Simulation summary

At the DFT (r2SCAN) level, La$_{2}$CuTiSe$_{5}$ in Cmc2$_{1}$, orthorhombic shows an average net Bader charge per La atom of 1.83 e, an average net Bader charge per Cu atom of 0.36 e, an average net Bader charge per Ti atom of 1.57 e and an average net Bader charge per Se atom of -1.12 e.

According to r²SCAN+U, SrMg$_{14}$NiO$_{16}$ in Pmmm, orthorhombic has a V$_{zz}$ at the Sr nucleus of -14.5 ×10²¹ V/m², an asymmetry parameter of the electric field gradient at Sr of 0.13, a Sr quadrupolar coupling constant C$_{Q}$ (absolute value) of 107 MHz, a highest Sr NQR frequency of 17.8 MHz, a V$_{zz}$ at the Ni nucleus of -10.7 ×10²¹ V/m² and an asymmetry parameter of the electric field gradient at Ni of 0.05.

At the DFT (r2SCAN) level, Pd$_{5}$BiAs in P4/mmm, tetragonal shows a shear modulus G of 25.0 GPa, a modulus of elasticity in tension of 70.8 GPa, a Poisson ratio of 0.42, a density of 11.4 g/cm³, a bulk modulus of elasticity of 140 GPa and an elastic anisotropy index Aᵁ of 0.72.

According to DFT (r2SCAN), La$_{5}$In$_{2}$Ga in Pbam, orthorhombic has a shear modulus G of 21.8 GPa, a modulus of elasticity in tension of 55.9 GPa, a Poisson ratio of 0.28, a density of 6.48 g/cm³, a bulk modulus of elasticity of 41.2 GPa and an elastic anisotropy index Aᵁ of 0.51.

At the DFT (r2SCAN) level, BaSnGe in P6$_{3}$/mmc, hexagonal shows a R at λ = 450 nm of 49 %, a R at λ = 550 nm of 46 %, a R at λ = 633 nm of 47 % and a R at λ = 650 nm of 48 %.

According to DFT (r2SCAN), BaReH$_{9}$ in P6$_{3}$/mmc, hexagonal has an elastic modulus c$_{11}$ of 51.3 GPa, an elastic modulus c$_{12}$ of 20.3 GPa, an elastic modulus c$_{13}$ of 23.4 GPa, an elastic modulus c$_{33}$ of 76.4 GPa and an elastic modulus c$_{44}$ of 21.5 GPa.

At the r²SCAN+rVV10 level, Ba3GeO in Imma shows a hole effective mass along the c axis of 0.13 m_0, a hole effective mass along the a axis of 0.41 m_0 and a b-axis hole mass m$_{h}$,b of 0.87 m_0.

According to DFT (r2SCAN), Pd$_{6}$In$_{2}$Sb in P$\bar{6}$2m, hexagonal has an average QTAIM atomic volume of Pd of 17.6 Å^3, an average QTAIM atomic volume of In of 15.7 Å^3 and an average QTAIM atomic volume of Sb of 16.5 Å^3.

At the DFT (r2SCAN) level, Sr$_{2}$AgIn in Fm$\bar{3}$m, cubic shows a bare intraband plasma frequency ħω_p of 4.27 eV, an energy of the lowest plasmon mode of 6.91 eV, an opaque-surface solar absorptance α$_{sol}$ of 39 %, a daylight transmission at 10 nm thickness of 36 % and an interband ε$_{2}$ averaged over 800–2500 nm of 16.

At the DFT (r2SCAN) level, Mn$_{2}$Ru in P6$_{3}$/mmc, hexagonal shows an average QTAIM atomic volume of Mn of 10.8 Å^3 and an average QTAIM atomic volume of Ru of 16.9 Å^3.

At the r²SCAN+rVV10 level, Re$_{2}$O$_{5}$(SO$_{4}$)$_{2}$ in Pba2, orthorhombic shows an E$_{hull}$ of 0.0 meV atom⁻¹, an E$_{coh}$ per atom of 4.96 eV/atom, a density of 4.54 g/cm³ and a ΔH$_{f}$ (incl. SOC) of -1.463 eV/atom.

At the DFT (r2SCAN) level, HfZr2Pd5 in Pbam shows a Hf 5d partial density of states at the Fermi level per eV per Hf atom of 0.69, a Zr 4d partial density of states at the Fermi level per eV per Zr atom of 1.04 and a Pd 4d partial density of states at the Fermi level per eV per Pd atom of 0.20.